DFT results

We ran CCSD(T) with measured sublimation enthalpies on the reaction Ru(acac)2(CO)2(g) + 2 SiH4(g) → Ru(s) + 2 SiH3OC(CH3)(CHC(CH3)(O))(g) + 1/4 Hacac(g) + 3/4 CO2(g) (Hacac: acetylacetone (enol), acac: acetylacetonate) and found that its ΔH_298K for the reaction is -1.16 eV.